Formula & Symmetry & System & Functional & Remark & Result \\
\hline
amorphous In-Ga oxide (In:Ga = 3:1) & - & O atom (bonded to 4 In; 2.29 Å from the defect) at an O vacancy holding two H (charge +2; as one H on metal and a hydroxyl; the missing O was bonded to 3 In and 1 Ga; nearest metals In at 2.1 Å, Ga at 2.2 Å, In at 2.2 Å, In at 2.5 Å and In at 3.4 Å) & LAK on r²SCAN geometries & such values missed their lab check; a learned potential made the glass; the sign means little, as η is near 1 & nuclear quadrupole coupling constant C_Q of ¹⁷O 1.79 MHz \\
rutile SnO$_{2}$ & - & $\mathrm{Cd_{Sn}}$ center, charge -1, spin 1/2, about C2h symmetry, nucleus: Sn with 6 O at 2.06 to 2.07 Å, 4.21 Å from the atom with the most spin, mean of 4 alike & r²SCAN on HSE06 geometries & the isotropic part lacks core polarization & a$_{iso}$(¹¹⁹Sn) 18.0 MHz; ¹¹⁹Sn dipolar hyperfine coupling T (A∥ = a$_{iso}$ + 2T) 0.20 MHz \\
beta-Ga$_{2}$O$_{3}$ & - & $\mathrm{In_{Ga}}$-$\mathrm{Ca_{Ga}}$ complex, charge 0, spin 1/2, on the Ga site with 6 O at a mean 2.00 Å and the Ga site with 6 O at a mean 2.00 Å, about C1 symmetry, nucleus: O with 2 Ga at 1.90 to 2.06 Å and 1 Ca at 2.32 Å, with the most spin & HSE06 & - & ¹⁷O HFC principal value A$_{ii}$ (lowest in magnitude) 69.6 MHz; ¹⁷O A-tensor eigenvalue of intermediate magnitude 72.7 MHz; ¹⁷O principal hyperfine coupling constant (largest in magnitude) -307 MHz; core correction A$_{1c}$ to the ¹⁷O Fermi-contact hyperfine coupling 107 MHz \\
wurtzite-phase Al$_{0.86}$B$_{0.14}$N (0001) layer between two grounded N-terminated TaN (111) contacts & - & thickness 8 cation planes, zigzag-ordered alloy, rock-salt TaN electrode strained to the film, single domain, plane 1 adjacent to the interface the polarization points away from & r²SCAN+rVV10 & not checked against measurements; an electrode reconstructed; an interface reacted & average cation Bader charge in cation layer 1 2.36 e; average cation Bader charge in cation layer 2 2.37 e; average cation Bader charge in cation layer 3 2.36 e; average cation Bader charge in cation layer 4 2.36 e; average cation Bader charge in cation layer 5 2.36 e; average cation Bader charge in cation layer 6 2.36 e \\
gaseous Pt(CO)2(thf) & - & name: dicarbonyl(tetrahydrofuran)platinum & ωB97X-D3(BJ) & - & zero-point energy 3.677 eV \\
interstitial H in amorphous In-Ga-Zn-O with an In:Ga:Zn atomic ratio of 1:2:1 & - & sample #2, 171 atoms & DD-PBE0 + transition-state theory with r²SCAN prefactors & a learned potential made the glass; the activation energy is too high, to judge by measurements & diffusion activation energy of the defect (charge state +1, 100–400 °C) 1.19 eV; Arrhenius pre-exponential of the diffusivity as log10(D$_{0}$ in cm²/s), q = +1, T = 100–400 °C -2.4 \\
bixbyite In2O3 & Ia-3 & Au on In's site, on the In site with 6 O neighbours at a mean 2.18 Å, net spin 1 μB at charge +1 and 0 μB at charge 0, in a metastable form at charge 0 & HSE06 & one charge is never the lowest (negative U); the host also self-traps holes; such barriers missed their lab check, and real ones can be far lower & classical hole-capture energy barrier from the crossing of the configuration-coordinate curves, initial charge 0 0.08 eV; activation barrier for capture of a hole at charge 0, Marcus model 0.05 eV \\
the reaction CH3CH(CH2)CH3* → CH3C(CH2)CH3* + H* on Al-terminated Al3Ta(110) precovered with 17.2 Al per nm² & - & 1.4 nm² cell & RPBE//rev-vdW-DF2 & the surface itself rearranges & activation barrier relative to the adsorbed reactant 1.19 eV \\
vacant O site near the boundary between HfO$_{2}$ and GaN(0001) & - & 0.8 Å into the amorphous HfO2 from interface 1, the Ga face, (0001), of GaN against HfO2, at a site bonded to 1 Ga + 2 Hf, Fermi level at the VBM of GaN, against O2 molecules & HISS & one site in one model; includes a wider rearrangement of the stack; not converged with the cell's size; a lower structure may be missing; not checked against measurements & defect formation energy in charge state +2 0.28 eV \\
amorphous ternary oxide containing indium and gallium in a mole ratio of 1 to 5 & - & O atom (of a hydroxyl; neighbours Ga at 1.90 Å (which has 4 O), In at 2.27 Å (6 O), In at 2.35 Å (6 O); H at 0.972 Å; 0.97 Å from the defect) at interstitial H (charge +1; as a hydroxyl; nearest metals Ga at 2.3 Å, In at 2.6 Å, Ga at 2.7 Å, In at 2.9 Å and In at 2.9 Å), broadening width 1 eV, energies corrected to reproduce the experimental peak in ZnO & r²SCAN with half a core hole & not checked against measurements; a learned potential made the glass & O K-edge absorption intensity at the top of peak 1 of 4 (as a cross section) 1.13 Mb; X-ray absorption cross-section σ at the 2nd of 4 O K-edge peaks 1.19 Mb; peak absorption cross section σ$_{peak}$ at the oxygen K edge (3rd peak out of 4) 1.14 Mb; O K-edge XAS peak cross-section (peak 4 of 4) 0.53 Mb \\
3C-SiC & - & $\mathrm{B_{Si}}$-$\mathrm{B_{Si}}$ complex, 3C, q = 0, Cs symmetry & r2SCAN & - & defect bond length d_B-C (shortest) 1.601 Å; mean B–C distance over 3 neighbors of the defect B with the longer nearest-C distance 1.641 Å; total spin magnetic moment 0 μB \\
hydroxylated α-cristobalite SiO$_{2}$(101) with 4.9 single silanols per nm² & - & reaction O-WCl4* + ZnEt2 → O-WEtCl3* + ZnEtCl (ligand swap with a co-reactant; following O-H* + WCl5 → O-WCl4* + HCl; the grafted W is bonded to one O and one OH of the surface), lateral cell area of 1.63 nm² & rev-vdW-DF2//r²SCAN+rVV10 & not checked against measurements & E$_{ads}$ of the unreacted molecule (negative = bound) -0.64 eV; E$_{rxn}$ (separated products vs. separated reactants) -0.56 eV; energy of the separated products relative to the separated reactants, at the best site found -0.63 eV; E$_{rxn}$ with the gaseous product still adsorbed, relative to the separated reactants -1.25 eV; energy cost of desorbing the gaseous product from the surface 0.69 eV \\
alpha-quartz GeO$_{2}$ & - & $\mathrm{Ti_{i}}$ diffusion, path: the lowest for long-range travel along one line, charge +4 & r2SCAN & a rival form or path lies close; not checked against measurements & minimum eigenvalue of ΔP$_{ij}$ = P$_{ij}$(saddle) − ⟨P$_{ij}$(ground state)⟩, averaged over orientations, P being the elastic dipole tensor (positive for expansion) -4.6 eV; second-largest eigenvalue of the migration dipole tensor P$_{sad}$ − ⟨P$_{gs}$⟩, ground state averaged over its orientations, positive sign for dilation 1.7 eV; highest principal value of the activation elastic dipole tensor (saddle point minus orientation-averaged ground state, positive for expansion) 4.1 eV \\
monoclinic HfO2 & P21/c & Nb on Hf's site next to a vacancy of O, charge -3, spin 1, on the O site with 3 Hf at a mean 2.08 Å, about C1 symmetry, nucleus: O with 3 Hf at 2.04 to 2.24 Å and 1 Nb at 2.23 Å, 2.23 Å from the atom with the most spin & HSE06 & the ground state is unsure & isotropic ¹⁷O HFCC -0.28 MHz; anisotropic ¹⁷O hyperfine coupling constant b (A∥ = a + 2b) -2.50 MHz; eQV_zz/h at the ¹⁷O nucleus -1.29 MHz; η 0.32; net spin within the atom's Voronoi cell 0.078 electrons; N$_{p}$↑ − N$_{p}$↓ in the atom's PAW sphere 0.016 electrons \\
amorphous indium gallium zinc oxide with an atomic ratio of In:Ga:Zn = 1:4:1 & - & Ga atom (bonded to 4 O at 1.83 to 1.91 Å), pristine, quenched model 5 & LAK on r²SCAN geometries & such values missed their lab check; a learned potential made the glass; the sign means little, as η is near 1 & ⁷¹Ga QCC (C_Q) -15.5 MHz \\
zinc-blende Si$_{0.5}$Ge$_{0.5}$ & - & $\mathrm{Cr_{i}}$ center, an ordered alloy, charge +1, spin 5/2, about Td symmetry, nucleus: Ge with 4 Si at 2.40 to 2.46 Å and 1 Cr at 2.82 Å, 2.82 Å from the atom with the most spin, mean of 6 alike & r²SCAN on HSE06 geometries & the isotropic part lacks core polarization & isotropic ⁷³Ge hyperfine constant -0.69 MHz; ⁷³Ge axial hyperfine parameter b (defined by A∥ = a + 2b) -0.73 MHz \\